a 4-atom Co cluster on bare Si(100), with buckled dimers (p(2×2)), lowest form found, unreacted with the surface by HSE06+D3(BJ)//r²SCAN+rVV10 (remark: the same calculation in r2SCAN+rVV10 missed its lab check; an atom lies within the surface; rests on an intact structure that is metastable against reacting with the surface; the program warned about an electronic state; its magnetic state differs between methods; the flat form isn't level) → E_b = [n E_adatom/slab − E_cluster/slab − (n − 1) E_slab]/n 1.00 eV, mean adsorption energy per atom relative to free atoms (positive = exothermic) 3.07 eV, ΔE of fission into supported clusters of size 2 and 2 1.14 eV
tungsten cluster (6 atoms) on SiO2 (α-cristobalite, (101) surface, 4.9 NH2 per nm²), lowest-energy isomer identified, without surface reaction by rev-vdW-DF2 (remark: the same calculation in r2SCAN+rVV10 missed its lab check; may include a change of the surface itself; rests on an intact structure that is metastable against reacting with the surface; the surface is metastable, as it has a lower form) → E_b = [n E_adatom/slab − E_cluster/slab − (n − 1) E_slab]/n 4.21 eV, E_detach (one atom to an isolated adatom) 5.39 eV, energy per atom relative to the bulk metal 3.29 eV, mean adsorption energy per atom relative to free atoms (positive = exothermic) 5.44 eV, ΔE of fission into supported clusters of size 4 and 2 6.18 eV, ΔE of fission into supported clusters of size 3 and 3 6.43 eV
Pd_6 cluster on the clean Ti-terminated TiN(111) surface, lowest-energy isomer identified, without surface reaction by RPBE (remark: the same calculation in r2SCAN+rVV10 missed its lab check; a larger cell may hold a lower, longer shape; the program warned about an electronic state; the slab's magnetism may be an artefact) → E_b = [n E_adatom/slab − E_cluster/slab − (n − 1) E_slab]/n 0.14 eV, E_detach (one atom to an isolated adatom) 0.32 eV
rhodium cluster (n = 3) on a monolayer MoS2 support, lowest-energy isomer identified, without surface reaction by rev-vdW-DF2 (remark: the same calculation in r2SCAN+rVV10 missed its lab check; rests on an intact structure that is metastable against reacting with the surface) → E_b = [n E_adatom/slab − E_cluster/slab − (n − 1) E_slab]/n 0.55 eV, E_detach (one atom to an isolated adatom) 0.93 eV, energy per atom relative to the bulk metal 2.29 eV, mean adsorption energy per atom relative to free atoms (positive = exothermic) 3.82 eV
Pd5 cluster adsorbed on clean alpha-Al2O3(0001), lowest-energy isomer identified, without surface reaction by r²SCAN+rVV10 (remark: this method missed its lab check) → E_b = [n E_adatom/slab − E_cluster/slab − (n − 1) E_slab]/n 1.02 eV, E_detach (one atom to an isolated adatom) 1.27 eV, mean adsorption energy per atom relative to free atoms (positive = exothermic) 2.86 eV, ΔE of fission into supported clusters of size 3 and 2 2.31 eV
Ni_2 on clean distorted-cubic TaN(100), lowest-energy isomer identified, without surface reaction by RPBE (remark: the same calculation in r2SCAN+rVV10 missed its lab check; a soft, vacancy-free slab, unlike the real crystal) → E_b = [n E_adatom/slab − E_cluster/slab − (n − 1) E_slab]/n 0.31 eV, E_detach (one atom to an isolated adatom) 0.63 eV, energy per atom relative to the bulk metal 1.09 eV, mean adsorption energy per atom relative to free atoms (positive = exothermic) 3.05 eV
5-atom Co cluster on the Ti(0001) surface, lowest-energy isomer identified, without surface reaction by r²SCAN+rVV10 (remark: this method missed its lab check; a larger cell may hold a lower, longer shape; the slab's magnetism may be an artefact; its magnetic state differs between methods) → E_b = [n E_adatom/slab − E_cluster/slab − (n − 1) E_slab]/n 0.32 eV, E_detach (one atom to an isolated adatom) 0.32 eV, mean adsorption energy per atom relative to free atoms (positive = exothermic) 4.47 eV, ΔE of fission into supported clusters of size 3 and 2 0.28 eV
2-atom Ir cluster on the Cu(111) surface, lowest-energy isomer identified, without surface reaction by r²SCAN+rVV10 (remark: this method missed its lab check) → E_b = [n E_adatom/slab − E_cluster/slab − (n − 1) E_slab]/n 0.86 eV, E_detach (one atom to an isolated adatom) 1.72 eV, energy per atom relative to the bulk metal 2.53 eV, mean adsorption energy per atom relative to free atoms (positive = exothermic) 5.05 eV
Ir_3 on H-terminated Ge(100)-(2×1), one H per dimer atom, lowest-energy configuration found, surface reaction allowed by r²SCAN+rVV10 (remark: this method missed its lab check; it reacts with the surface, and a lower structure may well be missing) → E_b = [n E_adatom/slab − E_cluster/slab − (n − 1) E_slab]/n 0.97 eV, energy per atom relative to the bulk metal 1.47 eV, mean adsorption energy per atom relative to free atoms (positive = exothermic) 6.11 eV
6-atom Ru cluster on the Ta(110) surface, lowest-energy isomer identified, without surface reaction by r²SCAN+rVV10 (remark: this method missed its lab check) → E_b = [n E_adatom/slab − E_cluster/slab − (n − 1) E_slab]/n -0.13 eV, E_detach (one atom to an isolated adatom) -0.17 eV, energy per atom relative to the bulk metal -0.11 eV, mean adsorption energy per atom relative to free atoms (positive = exothermic) 6.78 eV, ΔE of fission into supported clusters of size 4 and 2 -0.07 eV, ΔE of fission into supported clusters of size 3 and 3 0.01 eV
6-atom Ag cluster on Ru(0001), with a full layer of H in fcc hollows, lowest-energy isomer identified, without surface reaction by DFT (PBEsol) (remark: the same calculation in r2SCAN+rVV10 missed its lab check) → E_b = [n E_adatom/slab − E_cluster/slab − (n − 1) E_slab]/n 0.42 eV, E_detach (one atom to an isolated adatom) 0.48 eV, energy per atom relative to the bulk metal 0.70 eV, mean adsorption energy per atom relative to free atoms (positive = exothermic) 2.39 eV, ΔE of fission into supported clusters of size 4 and 2 0.66 eV, ΔE of fission into supported clusters of size 3 and 3 0.60 eV
a 3-atom Ru cluster on β-Si3N4(10-10) with 4.5 NH2 and 4.5 NH per nm², lowest form found, unreacted with the surface by DFT (PBEsol) (remark: the same calculation in r2SCAN+rVV10 missed its lab check; may include a change of the surface itself; rests on an intact structure that is metastable against reacting with the surface) → E_b = [n E_adatom/slab − E_cluster/slab − (n − 1) E_slab]/n 1.07 eV, E_detach (one atom to an isolated adatom) 2.31 eV, energy per atom relative to the bulk metal 3.84 eV, mean adsorption energy per atom relative to free atoms (positive = exothermic) 3.93 eV
supported Ni_5 cluster on bare AlN(10-10), lowest-energy isomer identified, without surface reaction by DFT (PBEsol) (remark: the same calculation in r2SCAN+rVV10 missed its lab check) → E_b = [n E_adatom/slab − E_cluster/slab − (n − 1) E_slab]/n 0.92 eV, E_detach (one atom to an isolated adatom) 1.28 eV, energy per atom relative to the bulk metal 1.20 eV, mean adsorption energy per atom relative to free atoms (positive = exothermic) 4.26 eV, ΔE of fission into supported clusters of size 3 and 2 1.22 eV